When sodium tin trichloride (Pm, no. 6) is calculated with DFT (PBEsol) (remark: without LO-TO splitting), the highest optical phonon frequency at Γ is 213 cm⁻¹.

We ran DFT-LDA on ordered KBr0.5I0.5 (P4/mmm, no. 123) (remark: without LO-TO splitting) and found that its highest optical phonon frequency at Γ is 152 cm⁻¹.

We ran DFT (PBEsol) on Ta12Cu3Ni (I4/mmm, no. 139) (remark: without LO-TO splitting) and found that its highest optical phonon frequency at Γ is 221 cm⁻¹.

When Pt4CuZn3 (I4/mmm) is calculated with PET-OMat-S (machine-learned potential) (remark: without LO-TO splitting), the highest optical phonon frequency at Γ is 211 cm⁻¹.

When Ag2Cu5 (I4/mmm, no. 139) (started as I4/mmm) is calculated with EAM (force field) (remark: without LO-TO splitting), the highest optical phonon frequency at Γ is 248 cm⁻¹.

When ordered ZnP0.5As1.5 (Cmc2_1, no. 36) is calculated with PET-OMAD-S (machine-learned potential) (remark: without LO-TO splitting), the highest optical phonon frequency at Γ is 375 cm⁻¹.

We ran DFT (PBEsol) on CsAlS2 (R-3m, no. 166) (remark: without LO-TO splitting) and found that its highest optical phonon frequency at Γ is 400 cm⁻¹.

When Ag2InCl5 (Cmcm, no. 63) is calculated with SevenNet-0 (machine-learned potential) (remark: without LO-TO splitting), the highest optical phonon frequency at Γ is 278 cm⁻¹.

When Ti2Zr2CN3 (R-3m, no. 166) is calculated with PET-MAD-S 1.6 (machine-learned potential) (remark: without LO-TO splitting), the highest optical phonon frequency at Γ is 620 cm⁻¹.

We ran SevenNet-0 (machine-learned potential) on CdOsF6 (R-3) (remark: without LO-TO splitting) and found that its highest optical phonon frequency at Γ is 556 cm⁻¹.

When MnHfSb2 (P-3m1, no. 164) is calculated with DFT (PBEsol) (remark: without LO-TO splitting), the highest optical phonon frequency at Γ is 221 cm⁻¹.

We ran r2SCAN meta-GGA on La3CuHfS7 (P6_3, no. 173) (remark: doubtful: it relaxed to a cell whose proportions differ from the given one's by over 8%; without LO-TO splitting) and found that its highest optical phonon frequency at Γ is 383 cm⁻¹.